First-principles data

formula	symmetry	case	theory	remark	²⁹Si HFC A_xx (principal value of smallest magnitude) [MHz]	intermediate-magnitude principal value of the ²⁹Si hyperfine tensor [MHz]	²⁹Si HF tensor principal value A_ii (largest in magnitude) [MHz]
diamond cubic Si	Fd-3m	Sn on Si's site next to interstitial Si, charge +1, spin 1/2, about Cs symmetry, nucleus: Si with 4 Si at 2.35 to 2.38 Å, 3.06 Å from the atom with the most spin, mean of 2 alike	HSE	this charge is never the stable one; the isotropic part lacks core polarization	-16.7	-16.8	-21.2